* ordered Hf0.5Zr0.5O2 [Pc], Zr vacancy (V_Zr), polar orthorhombic phase, Hf and Zr in alternate (001) planes, charge -3, spin 1/2, about C1 symmetry, nucleus: Zr with 7 O at 2.01 to 2.28 Å, 2.13 Å from the atom with the most spin: r2SCAN on HSE06 geometries (remark: this charge is never the stable one; the isotropic part lacks core polarization; in a test radical the isotropic part was over 25% off the all-electron value) Zr-91 spin-dipolar hyperfine constant A_dip (A∥ = A_iso + 2A_dip) -1.35 MHz
* the reaction Ru(C2H5)Cp(CO)2* → Ru(cyclo[CCHCHCHCH])(C2H5)(CO)2* + H* on Ru(0001) precovered with 1.3 (Cp) per nm², 1.59 nm² cell: harmonic transition-state theory on optB88-vdW//rev-vdW-DF2 (remark: the same calculation in rev-vdW-DF2 missed its lab check on clean surfaces' barriers; may be too fast, as any rise to the separated fragments isn't counted) log10 of the forward rate coefficient in s⁻¹ at 200 °C 9.9, log10 of the forward rate coefficient in s⁻¹ at 300 °C 10.3, log10 of the forward rate coefficient in s⁻¹ at 400 °C 10.5, log10 γ (reaction probability per gas-phase collision with the surface, no blocking by the layer, 300 °C) 0.0
* amorphous InGaZnO4 of low density (5.53 g/cm³), In atom (bonded to 5 O and 1 H; to 5 O without the defect; 1.94 Å from the defect) at interstitial H (charge -1; as H on metal; nearest metals Zn at 1.8 Å, In at 1.9 Å, Zn at 2.5 Å, Ga at 2.8 Å and In at 3.1 Å): r²SCAN (remark: not checked against measurements; a learned potential made the glass; usually not the lowest form at this charge; without the cell's charged background, about 0.2 eV higher per unit of positive charge; with the core hole its sign may differ) initial-state In 1s core-level binding energy shift relative to the In average in the defect-free film -0.02 eV, initial-state chemical shift of the In 1s XPS binding energy from the same atom's defect-free value -0.29 eV
* rhombohedral LAO, lanthanum–oxygen divacancy (V_La–V_O), charge -1, atom: Al with 5 O at 1.78 to 1.88 Å, 2.1 Å from the defect: r2SCAN ΔSCF (remark: such values missed their lab check, which had only other elements) Al 2p core-level shift relative to the perfect crystal 0.01 eV, initial-state contribution to the Al 2p core-level shift relative to the perfect crystal 0.02 eV, core-hole screening component of the aluminum 2p XPS chemical shift vs. the defect-free crystal -0.01 eV
* the gas-phase dissociative electron attachment e⁻ + Te(SiMe3)F → TeF⁻ + SiMe3: ωB97M-V//ωB97X-D3(BJ) (remark: not checked against measurements) thermochemical threshold E_th(0 K) 0.76 eV
* hydroxylated low-quartz SiO2(0001) with 9.7 geminal Si-OH per nm², etch step (*O)2Si(OH)2 + SF4(g) → (*O)2SiF(OH) + SF3(OH)(g) (SF4 replacing OH), surface unit cell of 1.44 nm²: transition-state theory on r2SCAN+rVV10 (remark: this method missed its lab check on barriers) log10 of the rate per empty site in s⁻¹ for gas-phase reactant at 1 Torr crossing the barrier at 25 °C -10.7, log10 of the rate per empty site in s⁻¹ for gas-phase reactant at 1 Torr crossing the barrier at 250 °C -6.0, log10 of the rate per empty site in s⁻¹ for gas-phase reactant at 1 Torr crossing the barrier at 600 °C -3.3, log10 of the kinetic constant in s⁻¹ for the adsorbed molecule passing over the barrier at 25 °C -4.5, log10 of the kinetic constant in s⁻¹ for the adsorbed molecule passing over the barrier at 250 °C 2.1, log10 of the kinetic constant in s⁻¹ for the adsorbed molecule passing over the barrier at 600 °C 5.6
* AlB2 (aluminum diboride) [P6/mmm], (11-20) single crystal, in-plane transport perpendicular to [0001], fully diffuse surface scattering (p = 0): r2SCAN + a Boltzmann size-effect model (remark: not checked against measurements; its bulk resistivity comes from a calculation that missed its lab check) film resistivity ρ at t = 5 nm, T = 295 K 8.88 μΩ-cm, film resistivity ρ at t = 10 nm, T = 295 K 7.16 μΩ-cm, film resistivity ρ at t = 20 nm, T = 295 K 5.96 μΩ-cm
* bare W(110) slab, reaction MoOF4 → MoF4* + O* at a full inhibitor layer of acetic acid (bound by AcOH → C2H3O2* + ½ H2; 7.4 per nm²), 1.48 nm² slab cell, gas phase at 10 Pa: transition-state theory on optB88-vdW//r2SCAN+rVV10 (remark: not checked against measurements; each molecule is taken to wait as the bound ion; from a constrained structure, not a true saddle; the adsorbed precursor is ionized, so this holds only at about one per cell; the inhibitors move aside, over an unknown barrier; the product can fall back, so it assumes a further step that takes 1 s; with estimated vibrations) lg(r_net / s⁻¹) per site, competing pathways excluded, T = 250 °C -16.0, lg(r_net / s⁻¹) per site, competing pathways excluded, T = 400 °C -12.2, lg(r_net / s⁻¹) per site, competing pathways excluded, T = 550 °C -10.2
* reaction chain-C6* → 2 CCC* on Al/Ir-terminated IrAl(110), chain-C6: a chain of bare carbon atoms: rev-vdW-DF2 (remark: this method missed its lab check) E_TS − E_IS, with the adsorbed reactant as initial state 1.81 eV
* a-HfO2 with a surface OH coverage of 6.7 per nm², reaction [C2H3O2]* + HfCp(NMe2)3 → NMe2* + [C2H3O2]Hf(C5H5)(NMe2)2* (HfCp(NMe2)3 = (cyclopentadienyl)tris(dimethylamido)hafnium) at a full inhibitor layer of acetic acid (bound by AcOH + OH* → C2H3O2* + H2O; 6.7 per nm²), less one molecule per cell,, 1.19 nm² surface unit cell: HSE06-D3(BJ)//r2SCAN+rVV10 (remark: not checked against measurements; one patch of a glass that a learned potential made) energy of the transition state with respect to the separated reactants 1.84 eV, activation barrier relative to the adsorbed state 2.66 eV, reaction energy from the separated reactants to the adsorbed products 1.19 eV
* δ-molybdenum mononitride [P6_3mc]: RPBE//rev-vdW-DF2 (remark: not checked against measurements) Gibbs formation energy at 200 °C under 1 bar N2, from solid Mo, harmonic phonons -0.007 eV/atom, Gibbs formation energy at 300 °C under 1 bar N2, from solid Mo, harmonic phonons 0.037 eV/atom, Gibbs formation energy at 400 °C under 1 bar N2, from solid Mo, harmonic phonons 0.081 eV/atom
* CH2C(O)CHC(ads) → CHC(O)CHC(ads) + H(ads) on the Mo(110) surface: harmonic transition-state theory on RPBE//rev-vdW-DF2 log10 of the forward rate coefficient in s⁻¹ at 200 °C 4.9, log10 of the forward rate coefficient in s⁻¹ at 300 °C 6.3, log10 of the forward rate coefficient in s⁻¹ at 400 °C 7.3, log₁₀(k_−1/s⁻¹), reverse step, per site with θ = 1 for each reacting adsorbate, T = 300 °C 6.0
* gaseous YS, name: yttrium monosulfide: r2SCAN-D4//ωB97X-D3(BJ) (remark: not checked against measurements) VIE 6.26 eV, ionization energy (adiabatic) 6.26 eV, vertical electron affinity (VEA) 1.32 eV, adiabatic electron affinity 1.37 eV, VDE (anion) 1.39 eV
* aqueous Ge–Sn cleavage intermediate of GeH3-SnH3 (cluster model for GeSn) with OH⁻ as the attacking species, 3 further explicit waters, etchant at 1 mol/L, direct path with no adduct; at this point: with the bond broken and a new group on the center: ωB97M-V/SMD//B3LYP-D4 IAO charge on the central Ge atom 0.82 e, leaving Sn atom charge (IAO) -0.21 e, Ge-O Wiberg bond order (new bond) 0.74
* amorphous phase of In-Ga-Zn-O with 3:1:2 cation stoichiometry, O atom (neighbours Zn at 1.98 Å (which has 5 O), In at 2.06 Å (5 O), In at 2.18 Å (5 O); 3.78 Å from the defect) at an O vacancy holding one H (charge -1; as H on metal; the missing O was bonded to 3 In; nearest metals In at 1.5 Å, In at 2.2 Å, Ga at 2.5 Å, In at 2.7 Å and In at 3.5 Å): r²SCAN (remark: such values missed their lab check; a learned potential made the glass; it may ionize in a larger cell; metals trap two of the electrons, and in HSE06 such forms are almost never as stable as charge +1; includes a lasting rearrangement of the glass) nuclear quadrupole coupling constant C_Q of ¹⁷O 5.31 MHz, EFG asymmetry parameter η 0.50
* H/Si(111) at a coverage of one H on each first-layer Si, reaction Si-H* + SiH3(NiPr2) → Si-SiH3* + HNiPr2 (ligand exchange on a hydrogen-ended surface), 1.15 nm² surface cell: RPBE//r2SCAN+rVV10 (remark: not checked against measurements; a lower path may exist) activation energy E_a measured from the adsorbed state 1.30 eV, barrier height measured from the separated reactants 1.65 eV, ΔE‡_rev (adsorbed products → TS) 1.35 eV, overall energy barrier including desorption (largest rise from any state to a subsequent one) 1.66 eV